DFT results

(10-10) hexagonal Au3Ag3Al2 surface (space group P-62m, No. 189), 6.3 Å thick film | MS-PBEl | D(E) averaged from about 0.2 eV below to about 0.2 eV above EF: 0.324 states/eV per atom
hexagonal Y3NiCu2Al3 (space group P-62m, No. 189) | GGA-PBEsol | D(E) averaged from about 0.2 eV below to about 0.2 eV above EF: 0.787 states/eV per atom
(100) tetragonal CaPt2Ga2 surface (space group P4/nmm, No. 129), 6.1 Å thick film | GGA-PBEsol | D(E) averaged from about 0.2 eV below to about 0.2 eV above EF: 0.306 states/eV per atom
(100) tetragonal BaSrBiF2 surface (space group I4mm, No. 107), 4.1 Å thick film | HSE (remark: doubtful) | D(E) averaged from about 0.2 eV below to about 0.2 eV above EF: 0.241 states/eV per atom
tetragonal NbRh (space group P4/mmm, No. 123) | GGA-PBEsol | D(E) averaged from about 0.2 eV below to about 0.2 eV above EF: 0.807 states/eV per atom | ⟨vF⟩: 6.207 10⁵ m/s
BaRhIn2, (001)-oriented film, ~8 Å thick | HSE | D(E) averaged from about 0.2 eV below to about 0.2 eV above EF: 0.370 states/eV per atom
(010) orthorhombic CrMoAs2 surface (space group Pmc21, No. 26), 18.7 Å thick film | r²SCAN | D(E) averaged from about 0.2 eV below to about 0.2 eV above EF: 0.748 states/eV per atom
(101) tetragonal Ni4Cu5 surface (space group I4/mmm, No. 139), 9.5 Å thick film | HSE (remark: doubtful: the cells may be in different spin or electronic states, so their differences needn't come from the stated change) | D(E) averaged from about 0.2 eV below to about 0.2 eV above EF: 0.237 states/eV per atom | spin polarization near EF: 6.21 % | max. atomic spin moment ms: 0.939 Bohr magnetons